{"formula": "Ta impurity at the Σ17 (410)/[001] symmetric tilt boundary of fcc Cu", "case": "solute concentration per unit boundary area: 1.26 nm⁻²", "xc": "GGA-PBEsol", "remark": "the same calculation in r2SCAN missed its lab check", "lowest segregation energy E_seg,min with respect to the most stable solute site in bulk Cu (negative if bound) [eV]": -1.09}
{"formula": "In hopping along the Cu/TiN coincidence interface (Cu(111) ∥ TiN(111), N-terminated)", "case": "lattices matched 4:3 by surface cells, in-plane rotation 30°, TiN lattice strained to fit by -2.4% and -2.4%", "xc": "r²SCAN", "remark": "this method missed its lab check; an idealized interface", "segregation energy referenced to the solute's lowest-energy site in bulk Cu (negative values favor segregation) [eV]": -0.03}
{"formula": "Cr diffusion along the coincidence interface of Cu(111) with β-Si3N4(0001)", "case": "matched at 9:1 surface cells, rotated by 0°, Si3N4 strained by -0.3% and -0.3%", "xc": "RPBE", "remark": "the same calculation in r2SCAN missed its lab check; an idealized interface", "segregation energy referenced to the solute's lowest-energy site in bulk Cu (negative values favor segregation) [eV]": -0.59}
{"formula": "C diffusion along the coincidence interface between Cu (111) and W (110)", "case": "commensurate 10:8 supercell, rotated 5.3°, with W strained -0.3%/-2.3%", "xc": "r²SCAN", "remark": "this method missed its lab check; an idealized interface", "segregation energy referenced to the solute's lowest-energy site in bulk Cu (negative values favor segregation) [eV]": -1.92}
{"formula": "Bi diffusion along the coincidence interface between Cu (111) and Ru (0001)", "case": "commensurate 13:12 supercell, rotated 16.1°, with Ru strained -2.7%/-2.7%", "xc": "GGA-PBEsol", "remark": "the same calculation in r2SCAN missed its lab check; an idealized interface", "segregation energy referenced to the solute's lowest-energy site in bulk Cu (negative values favor segregation) [eV]": -0.49}
{"formula": "S diffusion along the coincidence interface of Cu(111) with Al-terminated wurtzite AlN(0001)", "case": "lattices matched 13:9 by surface cells, in-plane rotation 13.9°, AlN lattice strained to fit by -2.2% and -2.2%", "xc": "r²SCAN", "remark": "this method missed its lab check; an idealized interface", "segregation energy referenced to the solute's lowest-energy site in bulk Cu (negative values favor segregation) [eV]": -1.37}
{"formula": "interfacial diffusion of Co at the Cu(111)/α-Al2O3(0001) coincidence interface with Al termination", "case": "lattices matched 13:4 by surface cells, in-plane rotation 13.9°, Al2O3 lattice strained to fit by -4.2% and -4.2%", "xc": "RPBE", "remark": "the same calculation in r2SCAN missed its lab check; an idealized interface; the cell's two interfaces act on each other across the thin layer", "segregation energy referenced to the solute's lowest-energy site in bulk Cu (negative values favor segregation) [eV]": -0.38}
{"formula": "C transport along the coincidence interface of Cu(111) with TaN(0001) of WC type, N-terminated", "case": "lattices matched 4:3 by surface cells, in-plane rotation 30°, TaN lattice strained to fit by -0.6% and -0.6%", "xc": "GGA-PBEsol", "remark": "the same calculation in r2SCAN missed its lab check; an idealized interface", "segregation energy referenced to the solute's lowest-energy site in bulk Cu (negative values favor segregation) [eV]": -0.29}